Calculated properties

When AgMg3(CO3)4 (C2) is calculated with r2SCAN and HSE06 (remark: signs depend on the cell's orientation), the piezoelectric matrix element d34 (strain-charge form) is 3.8 pC/N and the piezoelectric matrix element d36 (strain-charge form) is 0.2 pC/N.
We ran r2SCAN+rVV10 and r2SCAN on MgAl₂Te₂Se₂ (P1) (remark: signs depend on the cell's orientation) and found that its piezoelectric matrix element d11 (strain-charge form) is 0.5 pC/N, its piezoelectric matrix element d12 (strain-charge form) is -0.6 pC/N, its piezoelectric matrix element d13 (strain-charge form) is 0.5 pC/N, its piezoelectric matrix element d14 (strain-charge form) is -4.4 pC/N, its piezoelectric matrix element d15 (strain-charge form) is -0.6 pC/N and its piezoelectric matrix element d16 (strain-charge form) is 0.5 pC/N.
When Bi₃TiSbO₉ (P2₁) is calculated with r2SCAN (remark: signs depend on the cell's orientation), the piezoelectric matrix element d14 (strain-charge form) is -9.8 pC/N, the piezoelectric matrix element d16 (strain-charge form) is 22.7 pC/N, the piezoelectric matrix element d21 (strain-charge form) is 12.3 pC/N, the piezoelectric matrix element d22 (strain-charge form) is 24.1 pC/N, the piezoelectric matrix element d23 (strain-charge form) is 5.4 pC/N and the piezoelectric matrix element d25 (strain-charge form) is -8.2 pC/N.
We ran r2SCAN and HSE06 on Y₃MnGaS₇ (P6₃) (remark: signs depend on the cell's orientation) and found that its piezoelectric matrix element d14 (strain-charge form) is 1.0 pC/N, its piezoelectric matrix element d15 (strain-charge form) is 0.7 pC/N, its piezoelectric matrix element d31 (strain-charge form) is 3.6 pC/N and its piezoelectric matrix element d33 (strain-charge form) is -14.9 pC/N.
We ran r2SCAN on AsP₂O₇ (P1) (remark: signs depend on the cell's orientation) and found that its piezoelectric matrix element d21 (strain-charge form) is 0.0 pC/N, its piezoelectric matrix element d22 (strain-charge form) is 0.2 pC/N, its piezoelectric matrix element d23 (strain-charge form) is 0.7 pC/N, its piezoelectric matrix element d24 (strain-charge form) is 7.1 pC/N, its piezoelectric matrix element d25 (strain-charge form) is -3.3 pC/N and its piezoelectric matrix element d26 (strain-charge form) is 2.6 pC/N.
We ran r2SCAN on Ta2Ru3Sn2 (R3m) (remark: signs depend on the cell's orientation) and found that its piezoelectric matrix element d15 (strain-charge form) is 4.1 pC/N, its piezoelectric matrix element d22 (strain-charge form) is 5.4 pC/N, its piezoelectric matrix element d31 (strain-charge form) is 1.2 pC/N and its piezoelectric matrix element d33 (strain-charge form) is -2.6 pC/N.
When MnSb₃(PO₄)₆ (P1) is calculated with r2SCAN+U and HSE06 (remark: signs depend on the cell's orientation), the piezoelectric matrix element d31 (strain-charge form) is 0.3 pC/N, the piezoelectric matrix element d32 (strain-charge form) is 0.1 pC/N, the piezoelectric matrix element d33 (strain-charge form) is -0.5 pC/N, the piezoelectric matrix element d34 (strain-charge form) is -1.2 pC/N, the piezoelectric matrix element d35 (strain-charge form) is 0.7 pC/N and the piezoelectric matrix element d36 (strain-charge form) is 0.4 pC/N.
When Zr2Ni2GaBi (I-42d) is calculated with r2SCAN (remark: signs depend on the cell's orientation), the piezoelectric matrix element d14 (strain-charge form) is -1.3 pC/N and the piezoelectric matrix element d36 (strain-charge form) is -0.4 pC/N.
We ran r2SCAN+U and HSE06 on Bi₂MnPdO₆ (R3) (remark: signs depend on the cell's orientation) and found that its piezoelectric matrix element d11 (strain-charge form) is -8.2 pC/N, its piezoelectric matrix element d14 (strain-charge form) is -2.2 pC/N, its piezoelectric matrix element d15 (strain-charge form) is 37.0 pC/N, its piezoelectric matrix element d22 (strain-charge form) is 19.1 pC/N, its piezoelectric matrix element d31 (strain-charge form) is 2.1 pC/N and its piezoelectric matrix element d33 (strain-charge form) is 17.0 pC/N.
We ran r2SCAN on Cu₂InAlSe₃S (P1) (remark: signs depend on the cell's orientation) and found that its piezoelectric matrix element d31 (strain-charge form) is 0.2 pC/N, its piezoelectric matrix element d32 (strain-charge form) is -0.2 pC/N, its piezoelectric matrix element d33 (strain-charge form) is 0.0 pC/N, its piezoelectric matrix element d34 (strain-charge form) is -0.2 pC/N, its piezoelectric matrix element d35 (strain-charge form) is 0.1 pC/N and its piezoelectric matrix element d36 (strain-charge form) is 3.9 pC/N.
We ran r2SCAN+rVV10 and r2SCAN on AgMgGaSe3 (Cm) (remark: signs depend on the cell's orientation) and found that its piezoelectric matrix element d31 (strain-charge form) is 2.0 pC/N, its piezoelectric matrix element d32 (strain-charge form) is -2.2 pC/N, its piezoelectric matrix element d33 (strain-charge form) is 0.3 pC/N and its piezoelectric matrix element d35 (strain-charge form) is 5.0 pC/N.
We ran r2SCAN on CuAuAl₂O₄ (P6̄m2) (remark: signs depend on the cell's orientation) and found that its piezoelectric matrix element d22 (strain-charge form) is -0.2 pC/N.
We ran r2SCAN+rVV10 and r2SCAN on Ag₂SiSe₃ (Cc) (remark: signs depend on the cell's orientation) and found that its piezoelectric matrix element d31 (strain-charge form) is -3.9 pC/N, its piezoelectric matrix element d32 (strain-charge form) is -0.6 pC/N, its piezoelectric matrix element d33 (strain-charge form) is 3.9 pC/N and its piezoelectric matrix element d35 (strain-charge form) is 11.6 pC/N.
We ran r2SCAN on half-Heusler HfNiSn (F-43m) (remark: signs depend on the cell's orientation) and found that its piezoelectric matrix element d14 (strain-charge form) is -0.8 pC/N.
When NiAlS₂ (I2₁2₁2₁) is calculated with r2SCAN+U and HSE06 (remark: signs depend on the cell's orientation), the piezoelectric matrix element d14 (strain-charge form) is 2.6 pC/N, the piezoelectric matrix element d16 (strain-charge form) is -4.2 pC/N, the piezoelectric matrix element d21 (strain-charge form) is 1.1 pC/N, the piezoelectric matrix element d22 (strain-charge form) is -3.3 pC/N, the piezoelectric matrix element d23 (strain-charge form) is 1.1 pC/N and the piezoelectric matrix element d25 (strain-charge form) is 2.6 pC/N.
We ran r2SCAN+U and HSE06 on BaCuFeF₇ (Cc) (remark: signs depend on the cell's orientation) and found that its piezoelectric matrix element d11 (strain-charge form) is -0.7 pC/N, its piezoelectric matrix element d12 (strain-charge form) is -0.8 pC/N, its piezoelectric matrix element d13 (strain-charge form) is -0.6 pC/N, its piezoelectric matrix element d15 (strain-charge form) is 2.0 pC/N, its piezoelectric matrix element d24 (strain-charge form) is 1.2 pC/N and its piezoelectric matrix element d26 (strain-charge form) is 2.5 pC/N.